At the DFT (r2SCAN) level, the scandium gallium niobium oxide ScGaNb$_{2}$O$_{8}$ (Cm) shows an energy of formation of -2.9 eV per atom.